At the HSE06 on r2SCAN geometries level, an In atom (neighbours O at 2.09, 2.15, 2.17 and 2.24 Å; H at 1.90 Å; nearest metal In at 3.21 Å; 1.9 Å from the defect) at an O vacancy holding one H (charge -1; as H on metal; the missing O was bonded to 4 In; nearest metals In at 2.1 Å, In at 2.3 Å, In at 2.3 Å, In at 2.6 Å and Ga at 3.1 Å) in amorphous In-Ga-O with In:Ga = 1:1 (remark: such values missed their lab check, which had only other elements; a learned potential made the glass; it may ionize in a larger cell; metals trap two of the electrons, and in HSE06 such forms are almost never as stable as charge +1) shows a ¹¹⁵In NQCC (C_Q) of 353 MHz and a quadrupolar asymmetry parameter η_Q of 0.28.
According to HSE06 on r2SCAN geometries, an In atom (with a share of the trapped electrons; neighbours O at 2.08, 2.24 and 2.26 Å; nearest metal In at 2.93 Å; 1.35 Å from the defect) at an O vacancy (charge 0; the missing O was bonded to 3 In; nearest metals In at 1.3 Å, In at 2.2 Å, In at 3.0 Å, Zn at 3.3 Å and In at 3.3 Å) in amorphous indium gallium zinc oxide with an atomic ratio of In:Ga:Zn = 5:1:6 (remark: such values missed their lab check, which had only other elements; a learned potential made the glass; includes a lasting rearrangement of the glass; the sign means little, as η is near 1) has a ¹¹⁵In NQCC (C_Q) of 333 MHz and a quadrupolar asymmetry parameter η_Q of 0.97.
At the DFT (r2SCAN) level, an In atom (bonded to 6 O; 3.79 Å from the defect) at interstitial H (charge -1; as a hydroxyl; nearest metals Zn at 2.4 Å, Ga at 2.4 Å, Zn at 2.7 Å, In at 3.1 Å and In at 3.3 Å) in am-InGaZnO₄ (remark: such values missed their lab check, which had only other elements; a learned potential made the glass; metals trap two of the electrons, and in HSE06 such forms are almost never as stable as charge +1; includes a lasting rearrangement of the glass; the sign means little, as η is near 1) shows a ¹¹⁵In NQCC (C_Q) of -144 MHz and a quadrupolar asymmetry parameter η_Q of 0.98.
At the LAK on r2SCAN geometries level, an In atom (bonded to 5 O; to 6 O without the defect; 2.35 Å from the defect) at an O vacancy (charge +2; the missing O was bonded to 2 In and 2 Ga; nearest metals Ga at 2.0 Å, In at 2.4 Å, In at 3.0 Å, Ga at 3.1 Å and In at 3.3 Å) in amorphous In-Ga oxide (In:Ga = 1:5) (remark: such values missed their lab check, which had only other elements; a learned potential made the glass; includes a lasting rearrangement of the glass) shows a ¹¹⁵In NQCC (C_Q) of 158 MHz.
At the DFT (r2SCAN) level, an In atom (bonded to 5 O; to 6 O without the defect; 2.46 Å from the defect) at an O vacancy holding two H (charge 0; as two H on metals; the missing O was bonded to 1 In and 2 Ga; nearest metals Ga at 2.1 Å, Ga at 2.4 Å, In at 2.5 Å, Ga at 2.9 Å and Ga at 3.3 Å) in amorphous indium gallium zinc oxide with an atomic ratio of In:Ga:Zn = 1:4:1 (remark: such values missed their lab check, which had only other elements; a learned potential made the glass) shows a ¹¹⁵In NQCC (C_Q) of 268 MHz and a quadrupolar asymmetry parameter η_Q of 0.42.
According to HSE06 on r2SCAN geometries, an In atom (bonded to 6 O; 3.73 Å from the defect) at an O vacancy (charge 0; the missing O was bonded to 4 In; nearest metals In at 1.8 Å, In at 2.0 Å, In at 2.6 Å, In at 3.0 Å and In at 3.7 Å) in amorphous In2O3 (remark: such values missed their lab check, which had only other elements; a learned potential made the glass; it may ionize in a larger cell) has a ¹¹⁵In NQCC (C_Q) of -183 MHz.
According to DFT (r2SCAN), an In atom (bonded to 6 O at 2.14 to 2.21 Å) in amorphous In-Ga oxide (In:Ga = 2:1) (defect-free, quenched sample 2) (remark: such values missed their lab check, which had only other elements; a learned potential made the glass) has a ¹¹⁵In NQCC (C_Q) of -91 MHz and a quadrupolar asymmetry parameter η_Q of 0.88.
At the LAK on r2SCAN geometries level, an In atom (bonded to 6 O; 3.55 Å from the defect) at an O vacancy holding two H (charge +2; as one H on metal and a hydroxyl; the missing O was bonded to 2 In and 2 Zn; nearest metals In at 2.0 Å, Zn at 2.5 Å, In at 2.8 Å, Zn at 3.1 Å and Zn at 3.5 Å) in amorphous indium gallium zinc oxide with an atomic ratio of In:Ga:Zn = 1:1:2 (remark: such values missed their lab check, which had only other elements; a learned potential made the glass) shows a ¹¹⁵In NQCC (C_Q) of -177 MHz.
At the LAK on r2SCAN geometries level, an In atom (bonded to 6 O; 3.87 Å from the defect) at an O vacancy holding two H (charge 0; as two H on metals; the missing O was bonded to 1 Ga and 3 Zn; nearest metals Ga at 1.8 Å, Zn at 2.0 Å, Zn at 2.2 Å, Zn at 2.2 Å and Ga at 3.0 Å) in amorphous indium gallium zinc oxide with an atomic ratio of In:Ga:Zn = 1:3:2 (remark: such values missed their lab check, which had only other elements; a learned potential made the glass; the sign means little, as η is near 1) shows a ¹¹⁵In NQCC (C_Q) of 177 MHz.
According to LAK on r2SCAN geometries, an In atom (bonded to 5 O at 2.03 to 2.28 Å) in amorphous In-Ga-Zn oxide (In:Ga:Zn = 2:1:2) (defect-free, quenched sample 4) (remark: such values missed their lab check, which had only other elements; a learned potential made the glass) has a ¹¹⁵In NQCC (C_Q) of -367 MHz.
At the r2SCAN with semicore states level, an In atom (bonded to 5 O at 2.05 to 2.32 Å) in amorphous indium gallium zinc oxide with an atomic ratio of In:Ga:Zn = 2:2:1 (defect-free, quenched sample 4) (remark: such values missed their lab check, which had only other elements; a learned potential made the glass) shows a ¹¹⁵In NQCC (C_Q) of -308 MHz.
According to DFT (r2SCAN), an In atom (bonded to 5 O; 3.72 Å from the defect) at interstitial H (charge +1; as a hydroxyl; nearest metals Ga at 2.3 Å, In at 2.5 Å, Ga at 2.7 Å, Ga at 2.8 Å and In at 3.1 Å) in amorphous In-Ga-O with In:Ga = 1:2 (remark: such values missed their lab check, which had only other elements; a learned potential made the glass) has a ¹¹⁵In NQCC (C_Q) of 353 MHz and a quadrupolar asymmetry parameter η_Q of 0.79.
According to HSE06 on r2SCAN geometries, an In atom (bonded to 4 O at 1.99 to 2.21 Å) in amorphous In-Zn-O with In:Zn = 1:1 (defect-free, quenched sample 1) (remark: such values missed their lab check, which had only other elements; a learned potential made the glass) has a ¹¹⁵In NQCC (C_Q) of -474 MHz.
According to LAK on r2SCAN geometries, an In atom (with a share of the trapped electrons; neighbours O at 2.13, 2.17, 2.29 and 2.42 Å; nearest metal Zn at 2.65 Å; 2.53 Å from the defect) at interstitial H (charge -1; as a hydroxyl; nearest metals In at 2.5 Å, Zn at 2.6 Å, In at 2.7 Å, In at 2.9 Å and In at 2.9 Å) in amorphous In-Zn oxide (In:Zn = 2:1) (remark: such values missed their lab check, which had only other elements; a learned potential made the glass; it may ionize in a larger cell; metals trap two of the electrons, and in HSE06 such forms are almost never as stable as charge +1; includes a lasting rearrangement of the glass) has a ¹¹⁵In NQCC (C_Q) of 310 MHz and a quadrupolar asymmetry parameter η_Q of 0.88.
According to HSE06 on r2SCAN geometries, an In atom (with a share of the trapped electrons; neighbours O at 2.15, 2.31, 2.35 and 2.40 Å; nearest metal Zn at 2.76 Å; 4.5 Å from the defect) at interstitial H (charge -1; as a hydroxyl; nearest metals Zn at 2.4 Å, Zn at 2.6 Å, In at 2.7 Å, In at 2.7 Å and Zn at 2.8 Å) in amorphous indium gallium zinc oxide with an atomic ratio of In:Ga:Zn = 2:1:3 (remark: such values missed their lab check, which had only other elements; a learned potential made the glass; it may ionize in a larger cell; metals trap two of the electrons, and in HSE06 such forms are almost never as stable as charge +1; includes a lasting rearrangement of the glass) has a ¹¹⁵In NQCC (C_Q) of -364 MHz and a quadrupolar asymmetry parameter η_Q of 0.25.
According to DFT (r2SCAN), an In atom (bonded to 6 O at 2.07 to 2.51 Å) in amorphous In-Ga-Zn oxide (In:Ga:Zn = 2:1:1) (defect-free, quenched sample 1) (remark: such values missed their lab check, which had only other elements; a learned potential made the glass; the sign means little, as η is near 1) has a ¹¹⁵In NQCC (C_Q) of 224 MHz and a quadrupolar asymmetry parameter η_Q of 0.93.